Computed values

Crystal, Space group, Method, Result
La2YCu6, #191, r²SCAN, ⟨q_Bader⟩(La) 1.41 e; ⟨q_Bader⟩(Y) 1.69 e; ⟨q_Bader⟩(Cu) -0.75 e
β1-Cu3Al, Fm-3m, r²SCAN, ⟨q_Bader⟩(Cu) -0.54 e; ⟨q_Bader⟩(Al) 1.63 e
Y5Ru2Sb, #140, r²SCAN, ⟨q_Bader⟩(Y) 1.37 e; ⟨q_Bader⟩(Ru) -2.38 e; ⟨q_Bader⟩(Sb) -2.09 e
Cu3Au4Ga, Pmma, r²SCAN, ⟨q_Bader⟩(Cu) 0.35 e; ⟨q_Bader⟩(Au) -0.45 e; ⟨q_Bader⟩(Ga) 0.74 e